Calculated properties

rhombohedral SrAu6Si(10-10) surface [No. 166], 3.9 Å slab | r²SCAN | DOS within ~0.2 eV of EF 0.263 states/eV per atom
trigonal PdAgSn2 [No. 164] | HSE03 | DOS within ~0.2 eV of EF 0.313 states/eV per atom | Fermi-surface average of vF 11.19 10⁵ m/s
tetragonal NiAuIn4 [No. 123] | BEEF-vdW | DOS within ~0.2 eV of EF 0.368 states/eV per atom
Ti3Nb2C2N3 [I4/mmm], (110) surface, 8.6 Å film | PBEsol | DOS within ~0.2 eV of EF 0.422 states/eV per atom
hexagonal MoPt5(10-10) surface [No. 189], 16.6 Å slab | PBEsol | DOS within ~0.2 eV of EF 1.138 states/eV per atom
tetragonal Pt7ZnSi2(1 0 0) surface [No. 139], 7.9 Å slab | optPBE-vdW | DOS within ~0.2 eV of EF 0.612 states/eV per atom
SrAu2AgGe, (010) thin film, approximately 9 Å in thickness, {100}-oriented with respect to the parent tetragonal axes | optB86b-vdW | DOS within ~0.2 eV of EF 0.442 states/eV per atom
hexagonal SrAgIn(10-10) surface [No. 189], 6.7 Å slab | PBEsol (remark: doubtful) | DOS within ~0.2 eV of EF 0.588 states/eV per atom
rhombohedral SrAu3(11-20) surface [No. 166], 4.7 Å slab | PBEsol | DOS within ~0.2 eV of EF 0.303 states/eV per atom
HfTiGe4 [C2/m], (110) surface, 11.8 Å film | optB88-vdW | DOS within ~0.2 eV of EF 0.652 states/eV per atom
V2CuGa [P21/m], (010) surface, 4.7 Å film | HISS | DOS within ~0.2 eV of EF 0.438 states/eV per atom
trigonal IrCo4Pt(10-10) surface [No. 164], 4.5 Å slab | PBEsol | DOS within ~0.2 eV of EF 1.280 states/eV per atom | electron spin polarization in an energy window around EF -46.76 % | maximum site-projected spin moment 1.961 μ_B
orthorhombic MoCo3(1 0 0) surface [No. 59], 8.0 Å slab | MS0 (remark: doubtful) | DOS within ~0.2 eV of EF 0.632 states/eV per atom | electron spin polarization in an energy window around EF 1.89 % | maximum site-projected spin moment 1.533 μ_B
tetragonal Mn8Co [No. 139] | r²SCAN (remark: not the ground state; doubtful: the cells may be in different spin or electronic states, so their differences needn't come from the stated change) | DOS within ~0.2 eV of EF 1.470 states/eV per atom
orthorhombic HfTa3Si2 [No. 42] | r²SCAN+SOC | DOS within ~0.2 eV of EF 0.525 states/eV per atom
tetragonal Co2Pt3Cu(1 0 1) surface [No. 123], 5.2 Å slab | HSE12 | DOS within ~0.2 eV of EF 0.335 states/eV per atom | electron spin polarization in an energy window around EF -0.57 % | maximum site-projected spin moment 2.523 μ_B
tetragonal UCuC2(1 0 0) surface [No. 129], 3.5 Å slab | PBEsol+SOC | DOS within ~0.2 eV of EF 1.496 states/eV per atom | maximum site-projected spin moment 1.067 μ_B | largest single-atom μ_orb (magnitude) 1.172 μ_B
AuAgIn [I4mm], (110) surface, 15.2 Å film | r²SCAN | DOS within ~0.2 eV of EF 0.284 states/eV per atom
tetragonal Sc5SiS4(1 1 0) surface [No. 87], 5.8 Å slab | HSE12s | DOS within ~0.2 eV of EF 0.354 states/eV per atom
orthorhombic Ni2SnSb [No. 59] | r²SCAN | DOS within ~0.2 eV of EF 0.495 states/eV per atom
hexagonal ScTi2Zn6(10-10) surface [No. 191], 12.7 Å slab | HSE06 | DOS within ~0.2 eV of EF 0.678 states/eV per atom
hexagonal TaCu2(11-20) surface [No. 191], 4.2 Å slab | rev-vdW-DF2 | DOS within ~0.2 eV of EF 1.134 states/eV per atom
tetragonal SnAs(1 0 0) surface [No. 107], 4.0 Å slab | PBEsol | DOS within ~0.2 eV of EF 0.742 states/eV per atom
ScZr7 [Immm], (100) surface, 7.8 Å film | HISS | DOS within ~0.2 eV of EF 0.795 states/eV per atom
GdAl, (110) thin film, ca. 8 Å thick, outermost aluminum exchanged for indium | r²SCAN | DOS within ~0.2 eV of EF 0.542 states/eV per atom | electron spin polarization in an energy window around EF 37.42 % | maximum site-projected spin moment 7.063 μ_B
orthorhombic CrPd5Au6(0 0 1) surface [No. 71], 11.9 Å slab | PBEsol (remark: not the ground state) | DOS within ~0.2 eV of EF 0.787 states/eV per atom | electron spin polarization in an energy window around EF 37.46 % | maximum site-projected spin moment 3.336 μ_B
Ru2AlSi [P4/mmm], (110) surface, 6.2 Å film | r²SCAN (remark: doubtful) | DOS within ~0.2 eV of EF 0.587 states/eV per atom
rhombohedral Ti2RhC(11-20) surface [No. 166], 5.9 Å slab | r²SCAN | DOS within ~0.2 eV of EF 0.542 states/eV per atom
monoclinic ordered WGe0.5Si1.5(1 0 0) surface [No. 11], 9.1 Å slab | HSE03+SOC | DOS within ~0.2 eV of EF 0.352 states/eV per atom
rhombohedral Mg2LaZn2Sn2 [No. 166] | HSE06 | DOS within ~0.2 eV of EF 0.227 states/eV per atom
orthorhombic Ba2IrPdIn4(0 1 0) surface [No. 38], 6.8 Å slab | PBEsol | DOS within ~0.2 eV of EF 0.458 states/eV per atom
Ti3Ga, (111) thin film, ~9 Å thick | HSE06 | DOS within ~0.2 eV of EF 0.844 states/eV per atom